Q: What does r²SCAN give for a Ca2CoTeO6(010) slab in P2_1/c, no. 14 (5.6 Å film)?
A: The valence band maximum below the vacuum level is 5.55 eV.

Task: estimate the r2SCAN+rVV10 result for the Pb_Hg defect in cinnabar-type mercury selenide (1 in 12).
Answer: a 4.297 Å, lattice parameter c 9.955 Å, average distance from the dopant site to its 2 nearest neighbors 2.971 Å and relative change in volume per atom 0.461 %

Q: What does r2SCAN+rVV10 give for a neutral Se-on-S antisite (site 4 of 5) in Mg2Pb5S5Se2 in Cm (42-atom cell)?
A: The theoretical largest gap near EF is 0.326 eV and the theoretical energy of the lowest unoccupied state relative to the highest occupied state is 0.326 eV.

Q: What does vdW-DF3-opt2 give for a MoRu3Al2(101) slab in P4/mmm, no. 123 (8.5 Å film)?
A: The work function φ is 4.47 eV.

Task: estimate the HSE06 result for the Cu_Rh defect in Mg6Rh2Pt in P-3m1, no. 164 (1 in 8).
Answer: electronic density of states near the Fermi level (within about 0.4 eV) 0.297 states/eV per atom

Q: What does TASK give for KGdS2 in R-3m, no. 166?
A: The maximum site-projected spin moment is 6.764 μB.

Q: What does r²SCAN give for the (010) surface of Sr2HfTe4 in Pbam (13.1 Å film)?
A: The valence band maximum below the vacuum level is 4.67 eV.

Task: estimate the r²SCAN result for a Cu3BiSe4(010) slab in Pmn2_1, no. 31 (13.7 Å film).
Answer: work function φ 4.86 eV

Task: estimate the HSE06 result for a Sc3AuO6(100) slab in P-1, no. 2 (6.4 Å film).
Answer: theoretical lowest direct bandgap 3.951 eV

Q: What does PBEsol give for a neutral Ag-on-Pt antisite (site 3 of 4) in V2Pt9Ag in P4/mmm (24-atom cell)?
A: The electronic density of states near the Fermi level (within about 0.4 eV) is 0.939 states/eV per atom, the spin polarization around the Fermi energy is 29.41 %, the total magnetization of the cell is 2.006 μB and the maximum site-projected spin moment is 0.803 μB.

Q: What does PBEsol give for Sr4SbBr5 in C2/m, no. 12?
A: The theoretical largest gap near EF is 1.375 eV and the theoretical energy of the lowest unoccupied state relative to the highest occupied state is 1.375 eV.

Q: What does HSE06 give for a ZrTi5C6(010) slab in C2/m, no. 12 (9.3 Å film)?
A: The electronic density of states near the Fermi level (within about 0.2 eV) is 0.189 states/eV per atom.

Q: What does r²SCAN give for a neutral Ra vacancy in RaSrBr4 in R-3m (24-atom cell) (remark: doubtful: the moment doesn't fit the electron count, so bands are partly filled on this k-mesh)?
A: The total magnetization of the cell is 1.74 μB and the maximum site-projected spin moment is 0.179 μB.

Q: What does PBEsol give for a potassium monophosphide(100) slab in P2_12_12_1, no. 19 (6.0 Å film)?
A: The E_vac − E_CBM is 1.77 eV.

Task: estimate the PBEsol result for Li2UBr6 in C2/m, no. 12.
Answer: maximum site-projected spin moment 1.919 μB

Q: What does r²SCAN give for Nb8CuRh7 in C2/m, no. 12 (far pair)?
A: The minimum distance between the two copper atoms is 4.801 Å.